First-principles data

Ba3Mo2O7 (I4/mmm) (-1% biaxial strain in the (110) plane) was studied in PBE, where its density of states within about 0.4 eV of the Fermi level equals 0.366 states/eV per atom.
Within r2SCAN, NbMoGe₂Si₂ (No. 6) ((001)-plane biaxial strain: +0.75%) is found to have a density of states within about 0.4 eV of the Fermi level of 0.317 states/eV per atom, an energy relative to the unstrained cell of 1.833 meV/atom and a mean in-plane stress, positive in tension of 2.570 GPa.
Fe₂HfSi₂ (No. 57) ((100)-plane biaxial strain: -3%) was studied in PBE, where its density of states within about 0.4 eV of the Fermi level equals 0.622 states/eV per atom, its spin polarisation near the Fermi level equals -4.57 %, its largest spin moment on one atom equals 1.098 μB and its mean in-plane stress, positive in tension equals -13.94 GPa.
Within AM05, TiRuO₄ (No. 113) (uniaxial [001] strain of +1%, laterally clamped) is found to have a density of states within about 0.4 eV of the Fermi level of 0.540 states/eV per atom.
Within r2SCAN+D3(BJ), NbMo₃S₈ (No. 25) (shear strain of +1.5% between the [100] and [001] directions) is found to have a density of states within about 0.4 eV of the Fermi level of 0.223 states/eV per atom, an energy relative to the unstrained cell of 1.020 meV/atom and a shear stress of 1.211 GPa.
Within PBEsol, TaSiC₂ (No. 186) (P3m1 site ordering, fraction of unlike pairs = 50%) (remark: doubtful: the average over energy may be far from the value at the Fermi level itself, and can even change the other way) is found to have a density of states within about 0.4 eV of the Fermi level of 0.351 states/eV per atom.
Within LDA, Al₈P₇Sb (No. 160) is found to have a density of states within about 0.4 eV of the Fermi level of 0.044 states/eV per atom.
Within LDA, eta-MgZn₂ (remark: doubtful) is found to have a density of states within about 0.4 eV of the Fermi level of 0.281 states/eV per atom.
pyrite-type platinum diantimonide (No. 205) was studied in PBE, where its density of states within about 0.4 eV of the Fermi level equals 0.202 states/eV per atom.
Nb₃AsP₂ (No. 8) ((001)-plane biaxial strain: +3%) was studied in PBE, where its density of states within about 0.4 eV of the Fermi level equals 0.297 states/eV per atom.
Within PBE+U, titanium(III) phosphate (No. 63) ((010)-plane biaxial strain: +1%) (remark: doubtful) is found to have a density of states within about 0.4 eV of the Fermi level of 0.117 states/eV per atom.
copper(II) selenide (No. 63) (ε_[001] = +1.5%, uniaxial) was studied in PBE+D3(BJ), where its density of states within about 0.4 eV of the Fermi level equals 0.346 states/eV per atom.
lithium nickel oxide (No. 227) was studied in r2SCAN, where its density of states within about 0.4 eV of the Fermi level equals 0.474 states/eV per atom, its spin polarisation near the Fermi level equals 99.92 % and its largest spin moment on one atom equals 0.965 μB.
Within LDA, Sr₂TiMnO₆ (No. 123) (P4/mmm site ordering, fraction of unlike pairs = 33%) (remark: doubtful) is found to have a density of states within about 0.4 eV of the Fermi level of 0.139 states/eV per atom and a spin polarisation near the Fermi level of 72.37 %.
CsRu₂O₆ (No. 227) was studied in PBE, where its density of states within about 0.4 eV of the Fermi level equals 0.731 states/eV per atom.
Within PBEsol, TiMo₃Ge₈ (No. 6) (ε_[100] = -1%, uniaxial) is found to have a density of states within about 0.4 eV of the Fermi level of 0.368 states/eV per atom, an energy relative to the unstrained cell of 1.115 meV/atom and a uniaxial stress, positive in tension of -2.278 GPa.
Within WC, beta-pyrochlore RbOs₂O₆ is found to have a density of states within about 0.4 eV of the Fermi level of 0.602 states/eV per atom.
Bi₂Sr₂MgCu₂O₈ (No. 139) (external pressure of 4.5 GPa) was studied in PBE+D3(BJ) (remark: doubtful), where its density of states within about 0.4 eV of the Fermi level equals 0.162 states/eV per atom.
HfSn₃Te₈ (No. 166) was studied in PBEsol, where its density of states within about 0.4 eV of the Fermi level equals 0.650 states/eV per atom.
Cu₂SSe (No. 156) ((0001)-plane biaxial strain: +2%) was studied in PBE, where its density of states within about 0.4 eV of the Fermi level equals 0.351 states/eV per atom.
Within LDA, MoV₃Se₈ (No. 12) ((001)-plane biaxial strain: -2.4%) is found to have a density of states within about 0.4 eV of the Fermi level of 0.723 states/eV per atom, a spin polarisation near the Fermi level of 2.27 % and a largest spin moment on one atom of 0.747 μB.
thiospinel iron chromium sulfide ((001)-plane biaxial strain: -1.5%) was studied in r2SCAN (remark: not the ground state; doubtful), where its density of states within about 0.4 eV of the Fermi level equals 0.415 states/eV per atom and its spin polarisation near the Fermi level equals -85.52 %.
Within r2SCAN, CoAgAl2 (P4/mmm) (no spin) is found to have a density of states within about 0.4 eV of the Fermi level of 0.467 states/eV per atom.
Within r2SCAN+rVV10, Sn₄SSeTe₆ (No. 6) is found to have a density of states within about 0.4 eV of the Fermi level of 0.479 states/eV per atom.